Computed values

According to SevenNet-0 (machine-learned potential), Pb7S4Se3 (R-3m) has a lowest optical phonon at the zone centre (negative if imaginary) of 20.10 cm⁻¹. According to PET-OMat-S (machine-learned potential), Pb2CGe (R3m) has a lowest optical phonon at the zone centre (negative if imaginary) of 16.35 cm⁻¹.